DFT results

NiAs-type PtSb(10-11) surface (P6_3/mmc, hexagonal) was studied in r²SCAN, where its surface energy equals 0.70 J/m². orthorhombic perovskite BaPbO3(121) surface was studied in r²SCAN, where its surface energy equals 0.91 J/m².